compound; system; method; distance from Hf to its nearest bonded O neighbour [Å]; longest Hf-O bond distance [Å]; bond length between surface Hf and adsorbate Cl [Å]
hydroxylated m-HfO2(-111) slab with 2.3 singly coordinated and 2.3 bridge-bonded OH groups per nm² of surface; "surface Hf atom (bonded to 6 O, and to Cl of the adsorbate; 1.6 Å below the adsorbate-free surface's top heavy atom) beside intact adsorbed HfCp2Cl2, coverage 0.76 per nm²"; r2SCAN+rVV10; 2.06; 2.24; 2.62